Simulation summary

With DFT (PBEsol), we obtain for monoclinic Lu2AgP2O (space group C2/m) a density of states within about 0.4 eV of the Fermi level of 0.085 states/eV per atom, a shear modulus (Hill average) of 39.83 GPa, a Young's modulus (Hill average) of 105.9 GPa, a Poisson's ratio (Hill average) of 0.329, a longitudinal speed of sound in a polycrystal of 4.240 km/s and a transverse speed of sound in a polycrystal of 2.141 km/s.